Computed values

compound & space group & case & theory & result & experimental value \\
\hline
B20 manganese monosilicide & - & biaxially strained by +0.75% in the (001) plane & DFT-LDA & mean density of states in a window of roughly ±0.2 eV centred on E$_{F}$ 0.848 states/eV per atom; electron spin polarization in an energy window around E$_{F}$ -18.35 %; largest atomic spin magnetic moment 1.216 Bohr magnetons & unstrained MnSi (B20, P213): ordered moment = 0.4 μB (for Mn, approximate, low-temperature helical phase) \\
AgYSn2 & P4/mmm & on the lattice of MgYSn2 & DFT-LDA & mean density of states in a window of roughly ±0.2 eV centred on E$_{F}$ 0.451 states/eV per atom & - \\
orthorhombic LaYRhPd & Amm2 & in the LaYRhNi lattice & r²SCAN & mean density of states in a window of roughly ±0.2 eV centred on E$_{F}$ 0.550 states/eV per atom; ⟨v$_{F}$⟩ 4.963 10⁵ m/s; direction-averaged Drude plasma frequency 4.385 eV; ⟨ρλ⟩ (orientational average) 14.40 10⁻¹⁶ Ω m² & - \\
tetragonal Ga$_{3}$AsBi$_{2}$ & I-4m2 & - & PBEsol+D3(BJ) & mean density of states in a window of roughly ±0.2 eV centred on E$_{F}$ 0.081 states/eV per atom & - \\
trigonal Y$_{3}$PdIn$_{2}$ & P-3m1 & - & OFR2 & mean density of states in a window of roughly ±0.2 eV centred on E$_{F}$ 0.697 states/eV per atom & - \\
trigonal Au$_{2}$ZrP$_{2}$ & P-3m1 & - & OFR2 & mean density of states in a window of roughly ±0.2 eV centred on E$_{F}$ 0.142 states/eV per atom & - \\
Sc3BC3 & P4/mmm & - & DFT-LDA & mean density of states in a window of roughly ±0.2 eV centred on E$_{F}$ 0.309 states/eV per atom & - \\
cubic AuCuSb & F-43m & in the AuSnSb lattice & HSE & mean density of states in a window of roughly ±0.2 eV centred on E$_{F}$ 0.371 states/eV per atom; ⟨v$_{F}$⟩ 9.186 10⁵ m/s & - \\